First-principles data

formula  space group  system  theory  calculated energy gap [eV]
Ge2 Mo1 Si2 Zr1  C2/m  -  SOGGA  0.00
Cs1 Cu1 Ge2  P42/mmc  -  hybrid DFT (HSE06)  1.27
HP3-SiS2  -  -1.6% biaxial strain in the (100) plane  SG4  2.82
C3 Ti1 V1 W1  P3m1  +1% biaxial strain in the (10-10) plane  TPSS  0.00